{"compound": "ordered Sr₀.₂₅Ca₀.₇₅Pd₂", "space_group": "R3m, #160", "method": "DFT (r2SCAN)", "lightness (L*)": 81, "CIELAB red-green coordinate a*": 0.00, "CIELAB b* (+ yellow, − blue)": 10, "chroma C*": 10}
{"compound": "divanadium nitride", "space_group": "Pbcn, #60", "method": "DFT (r2SCAN)", "lightness (L*)": 81, "CIELAB red-green coordinate a*": 0.00, "CIELAB b* (+ yellow, − blue)": 2, "chroma C*": 2}
{"compound": "Heusler SnZrNi₂", "method": "DFT (r2SCAN)", "lightness (L*)": 73, "CIELAB red-green coordinate a*": -2, "CIELAB b* (+ yellow, − blue)": -1, "chroma C*": 2}
{"compound": "Ir₄ZrSc₃", "space_group": "R3̄m, #166", "method": "DFT (r2SCAN)", "lightness (L*)": 73, "CIELAB red-green coordinate a*": 8, "CIELAB b* (+ yellow, − blue)": 14, "chroma C*": 16}
{"compound": "La₆GeSe₅", "space_group": "C2/m, #12", "method": "r²SCAN+rVV10", "lightness (L*)": 57, "CIELAB red-green coordinate a*": -1, "CIELAB b* (+ yellow, − blue)": 7, "chroma C*": 7}
{"compound": "Pb₅Sc₆", "space_group": "Ibam, #72", "method": "DFT (r2SCAN)", "lightness (L*)": 77, "CIELAB red-green coordinate a*": 0.00, "CIELAB b* (+ yellow, − blue)": 4, "chroma C*": 4}
{"compound": "Sn₃NiMg", "space_group": "Cmmm, #65", "method": "DFT (r2SCAN)", "lightness (L*)": 82, "CIELAB red-green coordinate a*": -1, "CIELAB b* (+ yellow, − blue)": 3, "chroma C*": 3}
{"compound": "zirconium(I) chloride", "space_group": "P3̄m1, #164", "method": "r²SCAN+rVV10", "lightness (L*)": 75, "CIELAB red-green coordinate a*": -10, "CIELAB b* (+ yellow, − blue)": 16, "chroma C*": 19}